* RuSi (ruthenium monosilicide) (space group Pm-3m), under (112)[11-1] shear, all other stress components relaxed: r2SCAN (remark: past the first instability in r2SCAN) shortest Ru-Si distance (among the unstrained crystal's neighbours, at the highest stress) 2.44 Å, longest Ru-Si distance (among the unstrained crystal's neighbours, at the highest stress) 2.99 Å, shortest Ru-Ru distance (among the unstrained crystal's neighbours, at the highest stress) 2.84 Å, longest Ru-Ru distance (among the unstrained crystal's neighbours, at the highest stress) 3.08 Å, shortest Si-Si distance (among the unstrained crystal's neighbours, at the highest stress) 2.84 Å, longest Si-Si distance (among the unstrained crystal's neighbours, at the highest stress) 3.08 Å